Relaxed structures from a DFT study of these cases:
- the reaction Hf(Me2amd)* + F* + H(Me2amd)(g) → Hf(Me2amd)2* + HF(g) (Me2amd = N,N'-dimethylacetamidinate) at a top Hf atom (originally bonded to 6 F) on HfF4(-111)
- the reaction Hf(Me2amd)2* + 2 F* → Hf vacancy + HfF2(Me2amd)2(g) (Me2amd = N,N'-dimethylacetamidinate) at a top Hf atom (originally bonded to 6 F) on HfF4(-111)
- the reaction Hf* + 4 F* → Hf vacancy + HfF4(g) at a top Hf atom (originally bonded to 6 F) on HfF4(-111)
- the reaction Hf* + 4 F* + 2 H(Me2amd)(g) → Hf vacancy + HfF2(Me2amd)2(g) + 2 HF(g) (Me2amd = N,N'-dimethylacetamidinate) at a top Hf atom (originally bonded to 6 F) on HfF4(-111)
- the etch reaction HfF4(s) + 2 H(Me2amd)(g) → HfF2(Me2amd)2(g) + 2 HF(g) (Me2amd = N,N'-dimethylacetamidinate) of bulk HfF4 (C2/c)
- a top Hf atom (originally bonded to 6 F) carrying 1 Me2amd (the surface has 1 F fewer; Me2amd = N,N'-dimethylacetamidinate) on HfF4(-111)
- a top Hf atom (originally bonded to 6 F) carrying 2 Me2amd (the surface has 2 F fewer; Me2amd = N,N'-dimethylacetamidinate) on HfF4(-111)

They can include metastable forms and reference structures, such as a clean host or a free molecule. Learned potentials proposed many of the starting structures, and made any amorphous part.

A slab (C8F154H18Hf39N4), relaxed in r2SCAN+rVV10 with the first 69 atoms held:
223
Lattice="12.5099 0 0 -5.5877 14.193 0 0 0 35" pbc="T T F"
F 2.806 2.562 6
F 9.289 7.303 6.003
F 3.25 12.025 6.001
F 7.399 2.317 6.46
F 1.357 7.042 6.458
F 7.832 11.774 6.458
F 9.179 4.508 6.99
F 3.135 9.234 7.002
F -2.896 13.965 7
Hf 2.873 1.562 7.592
Hf 9.352 6.297 7.591
Hf 3.318 11.026 7.593
F 4.962 1.694 7.654
F -1.068 6.424 7.657
F 5.406 11.157 7.656
F 10.967 2.08 7.878
F 4.935 6.812 7.878
F -1.099 11.543 7.879
F 0.926 1.595 8.066
F 7.404 6.326 8.066
F 1.37 11.058 8.068
Hf 6.797 2.468 8.224
Hf 0.766 7.2 8.225
Hf 7.242 11.93 8.226
F 5.95 4.295 8.403
F -0.084 9.026 8.404
F 6.392 13.757 8.407
F 2.838 3.26 8.813
F 9.318 7.992 8.816
F 3.283 12.723 8.813
F 7.476 0.687 8.967
F 1.449 5.42 8.967
F 7.925 10.15 8.967
F 8.323 3.148 9.326
F 2.291 7.88 9.329
F -3.742 12.61 9.329
F 3.163 0.768 9.55
Hf 11.789 1.54 9.489
F 9.638 5.498 9.549
Hf 5.758 6.271 9.489
Hf -0.275 11.001 9.49
F 3.607 10.232 9.551
F 9.937 0.584 9.859
F 3.909 5.311 9.859
F -2.126 10.045 9.86
F 5.786 2.323 10.029
F 0.604 3.093 10.028
F -0.245 7.053 10.029
F 7.082 7.824 10.027
F 6.231 11.78 10.029
F 1.05 12.554 10.03
F 10.603 3.17 10.136
F 4.571 7.9 10.135
F -1.461 12.632 10.136
F 0.861 0.434 10.394
F 7.336 5.162 10.395
F 1.303 9.893 10.395
Hf 2.266 4.192 10.596
Hf 8.743 8.924 10.597
Hf 2.71 13.655 10.597
F 3.833 2.986 11.087
Hf 9.09 4.203 11.057
F -2.197 7.72 11.088
Hf 3.058 8.934 11.057
F 4.281 12.452 11.087
Hf -2.975 13.665 11.057
F 6.87 0.623 11.476
F 0.838 5.354 11.476
F 7.316 10.086 11.477
F 11.546 1.486 11.616
F 5.511 6.218 11.617
F -0.531 10.941 11.622
F 4.401 0.5 11.704
F -1.629 5.229 11.693
F 4.842 9.962 11.7
F 7.498 3.022 11.785
F 1.459 7.759 11.786
F -4.57 12.491 11.783
Hf 5.533 2.191 12.041
Hf -0.5 6.923 12.04
Hf 5.981 11.649 12.049
F 9.228 0.401 12.237
F 3.197 5.128 12.241
F -2.844 9.861 12.248
F 1.698 3.045 12.291
F 8.176 7.779 12.293
F 2.151 12.503 12.294
F 2.081 0.623 12.645
F 9.872 3.011 12.582
F 8.553 5.346 12.645
F 3.833 7.736 12.576
F -2.204 12.467 12.587
F 2.522 10.073 12.654
F 5.467 4.085 12.855
F -0.579 8.812 12.872
F 5.907 13.546 12.858
Hf 10.634 1.258 13.446
F 3.924 2.254 13.426
F -2.108 6.96 13.409
F 4.369 11.705 13.429
Hf 4.603 5.995 13.452
Hf -1.443 10.721 13.465
F 0.12 1.543 13.844
F 6.296 1.585 13.825
F 0.273 6.33 13.826
F 6.595 6.277 13.84
F 0.556 11.006 13.848
F 6.758 11.027 13.811
Hf 2.054 2.122 14.166
Hf 8.532 6.853 14.16
Hf 2.5 11.57 14.175
F 8.712 1.536 14.309
F 2.689 6.274 14.315
F -3.344 10.983 14.358
F 1.436 4.064 14.497
F 7.905 8.769 14.534
F 1.833 13.498 14.503
F 10.75 2.781 14.927
F 4.71 7.517 14.92
F -1.317 12.257 14.932
F 2.69 0.244 14.981
F 9.191 4.976 14.983
F 3.116 9.701 15.007
F 10.732 0.134 15.167
F 4.718 4.844 15.176
F -1.329 9.585 15.199
Hf 7.224 1.136 15.642
Hf 1.192 5.889 15.641
F 3.462 2.506 15.745
F -2.573 7.268 15.7
F 5.776 9.628 15.734
Hf 7.635 10.609 15.691
F 3.911 11.966 15.745
F 5.335 0.179 15.795
F -0.672 4.888 15.777
F 1.019 2.153 15.997
F 7.514 6.797 15.997
F 1.474 11.544 16.012
F 6.491 12.246 16.024
F 6.016 2.719 16.123
F -0.048 7.445 16.126
F 3.07 14.17 16.447
F 8.632 2.561 16.531
Hf 10.113 3.956 16.495
F 2.666 4.755 16.458
F 2.556 7.334 16.528
Hf 4.087 8.694 16.519
F -3.393 9.476 16.521
Hf -1.962 13.427 16.504
F -3.443 12.064 16.557
Hf 4.376 3.819 17.117
Hf -1.675 8.536 17.127
Hf 4.846 13.285 17.115
F 12.166 0.238 17.329
F 2.114 0.312 17.424
F 11.39 2.625 17.448
F 6.106 4.912 17.363
F 5.298 7.286 17.409
F 0.056 9.657 17.371
F -0.665 12.065 17.426
F 8.577 4.906 17.452
F 2.529 9.677 17.507
F 6.881 0.903 17.663
F 0.869 5.649 17.658
F 7.263 10.419 17.668
Hf 0.778 1.841 18.039
Hf 7.282 6.511 18.03
F 9.184 7.337 18.05
F 2.603 2.738 18.091
F -1.651 4.957 18.104
F 4.842 9.709 18.054
Hf 1.229 11.255 18.05
F 3.018 12.176 18.103
F 4.353 0.156 18.156
F 9.969 0.304 18.516
F 5.648 12.113 18.516
F 5.167 2.573 18.648
F 3.942 4.955 18.585
F -2.096 9.661 18.621
F -0.806 7.351 18.671
H -4.221 12.949 18.919
F 6.981 8.263 18.963
F 0.415 3.616 19.211
F 0.842 13.038 19.232
H -2.771 11.982 19.266
Hf 5.88 0.815 19.471
Hf -0.151 5.574 19.464
Hf 6.258 10.222 19.619
F 0.701 1.02 19.731
F 7.274 5.654 19.714
F 1.151 10.422 19.749
C -3.682 12.422 19.697
H 3.622 7.189 20.073
N 7.954 11.41 20.23
F 1.295 6.297 20.445
F 7.34 1.48 20.456
H -3.389 13.159 20.451
H 5.267 6.819 20.583
N 4.811 8.847 20.631
C 4.413 7.468 20.777
N 4.721 11.032 20.832
H 4.807 13.101 20.809
F 4.625 0.541 20.862
F -1.411 5.344 20.851
H -2.041 10.161 20.907
H 3.17 12.468 20.927
C -4.117 10.499 21.107
C 4.165 9.854 21.176
N 7.457 9.595 21.345
C 4.204 12.312 21.255
H 8.403 7.728 21.68
H 2.337 8.908 21.747
C -2.74 10.503 21.674
H 4.05 7.24 21.784
H -2.448 11.517 21.954
C 7.681 8.412 22.14
C 2.986 9.716 22.081
H 2.409 10.636 22.124
H 6.738 7.878 22.241
H 4.242 12.43 22.343
H -2.66 9.848 22.538
H 8.034 8.657 23.146
H 3.334 9.478 23.09

A slab (C8F154H18Hf39N4), relaxed in r2SCAN+rVV10 with the first 69 atoms held:
223
Lattice="12.5099 0 0 -5.5877 14.193 0 0 0 35" pbc="T T F"
F 2.806 2.562 6
F 9.289 7.303 6.003
F 3.25 12.025 6.001
F 7.399 2.317 6.46
F 1.357 7.042 6.458
F 7.832 11.774 6.458
F 9.179 4.508 6.99
F 3.135 9.234 7.002
F -2.896 13.965 7
Hf 2.873 1.562 7.592
Hf 9.352 6.297 7.591
Hf 3.318 11.026 7.593
F 4.962 1.694 7.654
F -1.068 6.424 7.657
F 5.406 11.157 7.656
F 10.967 2.08 7.878
F 4.935 6.812 7.878
F -1.099 11.543 7.879
F 0.926 1.595 8.066
F 7.404 6.326 8.066
F 1.37 11.058 8.068
Hf 6.797 2.468 8.224
Hf 0.766 7.2 8.225
Hf 7.242 11.93 8.226
F 5.95 4.295 8.403
F -0.084 9.026 8.404
F 6.392 13.757 8.407
F 2.838 3.26 8.813
F 9.318 7.992 8.816
F 3.283 12.723 8.813
F 7.476 0.687 8.967
F 1.449 5.42 8.967
F 7.925 10.15 8.967
F 8.323 3.148 9.326
F 2.291 7.88 9.329
F -3.742 12.61 9.329
F 3.163 0.768 9.55
Hf 11.789 1.54 9.489
F 9.638 5.498 9.549
Hf 5.758 6.271 9.489
Hf -0.275 11.001 9.49
F 3.607 10.232 9.551
F 9.937 0.584 9.859
F 3.909 5.311 9.859
F -2.126 10.045 9.86
F 5.786 2.323 10.029
F 0.604 3.093 10.028
F -0.245 7.053 10.029
F 7.082 7.824 10.027
F 6.231 11.78 10.029
F 1.05 12.554 10.03
F 10.603 3.17 10.136
F 4.571 7.9 10.135
F -1.461 12.632 10.136
F 0.861 0.434 10.394
F 7.336 5.162 10.395
F 1.303 9.893 10.395
Hf 2.266 4.192 10.596
Hf 8.743 8.924 10.597
Hf 2.71 13.655 10.597
F 3.833 2.986 11.087
Hf 9.09 4.203 11.057
F -2.197 7.72 11.088
Hf 3.058 8.934 11.057
F 4.281 12.452 11.087
Hf -2.975 13.665 11.057
F 6.87 0.623 11.476
F 0.838 5.354 11.476
F 7.316 10.086 11.477
F 11.546 1.487 11.616
F 5.511 6.219 11.617
F -0.532 10.94 11.622
F 4.4 0.501 11.705
F -1.629 5.229 11.693
F 4.842 9.962 11.701
F 7.498 3.022 11.785
F 1.458 7.76 11.787
F -4.568 12.491 11.783
Hf 5.533 2.191 12.041
Hf -0.5 6.923 12.039
Hf 5.981 11.649 12.049
F 9.228 0.401 12.238
F 3.197 5.128 12.24
F -2.844 9.861 12.247
F 1.698 3.046 12.294
F 8.176 7.779 12.293
F 2.151 12.503 12.294
F 2.08 0.623 12.645
F 9.872 3.011 12.582
F 8.552 5.347 12.644
F 3.833 7.736 12.576
F -2.203 12.467 12.588
F 2.522 10.074 12.654
F 5.467 4.085 12.853
F -0.58 8.812 12.874
F 5.908 13.546 12.856
Hf 10.634 1.258 13.447
F 3.923 2.256 13.428
F -2.108 6.959 13.409
F 4.369 11.705 13.429
Hf 4.603 5.994 13.452
Hf -1.443 10.72 13.465
F 0.12 1.544 13.844
F 6.295 1.585 13.824
F 0.273 6.329 13.826
F 6.595 6.277 13.84
F 0.556 11.007 13.848
F 6.76 11.029 13.811
Hf 2.053 2.121 14.167
Hf 8.532 6.853 14.159
Hf 2.5 11.57 14.175
F 8.711 1.537 14.308
F 2.688 6.273 14.315
F -3.343 10.981 14.359
F 1.433 4.062 14.502
F 7.906 8.769 14.533
F 1.833 13.499 14.503
F 10.749 2.781 14.927
F 4.709 7.513 14.921
F -1.317 12.257 14.933
F 2.692 0.244 14.98
F 9.189 4.976 14.983
F 3.114 9.7 15.004
F 10.731 0.133 15.165
F 4.719 4.842 15.175
F -1.328 9.586 15.202
Hf 7.224 1.135 15.642
Hf 1.192 5.888 15.642
F 3.461 2.505 15.749
F -2.572 7.268 15.699
F 5.775 9.626 15.729
Hf 7.634 10.608 15.692
F 3.91 11.965 15.745
F 5.335 0.18 15.794
F -0.678 4.892 15.777
F 1.019 2.149 15.999
F 7.514 6.801 15.997
F 1.473 11.544 16.012
F 6.488 12.245 16.026
F 6.017 2.72 16.123
F -0.046 7.446 16.126
F 3.071 14.171 16.446
F 8.632 2.56 16.532
Hf 10.112 3.956 16.496
F 2.67 4.758 16.458
F 2.554 7.333 16.53
Hf 4.085 8.694 16.518
F -3.394 9.476 16.523
Hf -1.961 13.427 16.502
F -3.444 12.065 16.555
Hf 4.378 3.821 17.116
Hf -1.673 8.536 17.124
Hf 4.844 13.284 17.116
F 12.164 0.237 17.328
F 2.114 0.311 17.422
F 11.39 2.625 17.447
F 6.105 4.916 17.361
F 8.576 4.907 17.448
F 5.298 7.292 17.413
F 0.057 9.658 17.374
F -0.666 12.065 17.427
F 2.528 9.677 17.505
F 6.88 0.903 17.663
F 0.863 5.636 17.656
F 7.259 10.418 17.668
Hf 0.776 1.839 18.041
Hf 7.284 6.514 18.029
F 9.187 7.335 18.048
F 4.842 9.718 18.044
F 2.595 2.742 18.094
F -1.657 4.95 18.113
Hf 1.23 11.255 18.051
F 3.018 12.179 18.1
F 4.353 0.156 18.155
F 9.969 0.305 18.517
F 5.646 12.114 18.52
F 5.165 2.572 18.646
F 3.944 4.953 18.587
F -2.096 9.656 18.623
F -0.799 7.35 18.66
H -4.223 12.92 18.895
F 6.988 8.266 18.966
F 0.398 3.61 19.227
F 0.841 13.039 19.232
H -2.779 11.954 19.273
Hf 5.879 0.815 19.47
Hf -0.156 5.576 19.465
Hf 6.245 10.216 19.62
F 0.722 0.997 19.723
F 7.28 5.652 19.71
C -3.691 12.406 19.688
F 1.16 10.425 19.752
H 3.628 7.119 20.169
N 7.936 11.407 20.233
F 1.305 6.281 20.437
H -3.404 13.156 20.43
F 7.339 1.479 20.455
H 5.309 6.804 20.595
N 4.802 8.821 20.614
H 4.692 13.077 20.746
C 4.451 7.436 20.818
N 4.676 11.006 20.808
F 4.623 0.544 20.862
F -1.426 5.42 20.854
H -2.067 10.136 20.911
H 3.083 12.391 20.938
C 8.372 10.5 21.116
C 4.145 9.819 21.163
C 4.133 12.277 21.228
N 7.431 9.604 21.365
H 8.348 7.72 21.688
H 2.321 8.869 21.723
C -2.758 10.5 21.676
H 4.151 7.229 21.851
H -2.454 11.516 21.934
C 2.982 9.656 22.084
C 7.656 8.424 22.164
H 2.417 10.578 22.181
H 6.707 7.91 22.304
H 4.209 12.415 22.311
H -2.678 9.86 22.551
H 3.345 9.363 23.073
H 8.049 8.672 23.155
